First-principles data

At the DFT-r2SCAN level, substitutional Sr on the Ca site in CaCu4In in F-43m, #216 (1 of 4 replaced) shows an energy of substitution of 0.66 eV.
According to DFT-PBEsol, substitutional Co on the Ni site (next to 2 In, 8 Ni and 2 Sn) in Ni6InSn in P4/mmm, #123 (1 of 24 replaced) has an a of 3.681 Å, a c-axis lattice parameter of 7.362 Å, an avg. dopant–NN distance (12 neighbors) of 2.600 Å and a relative variation of the volume per atom of 0.075 %.
According to MS0, a neutral In-site vacancy (4-fold site) in In2Ga4N5As in P3, #143 (36-atom host supercell) has a total magnetization of the cell of 3 μB and a maximum site-projected spin moment of 0.516 μB.
At the DFT (LDA) level, a neutral Te-site vacancy (site 2 of 5) in ordered Cd0.2Zn0.8Te in Cm, #8 (30-atom cell, chemical potentials of the pure elements) (remark: doubtful: it includes the strain energy of another functional's geometry) shows a defect formation energy of 2.77 eV.